Calculated properties

r²SCAN on r²SCAN+rVV10 geometries predicts that a surface Mo atom (bonded to 10 Mo, and to C of the adsorbate; level with the adsorbate-free surface's top heavy atom; one of 2 alike) beside intact adsorbed thiophene on Mo(110) (clean surface) (at a coverage of 0.89/nm²) (remark: at best metastable, as a reacted form is lower) has a ground-state Bader charge of Mo of 0.12 e, a Bader atomic charge q(Mo) in the core-hole final state, hole charge counted of -0.32 e and a spread of initial-state Mo 3d5/2 binding-energy shifts over like sites (maximum minus minimum) of 0.05 eV.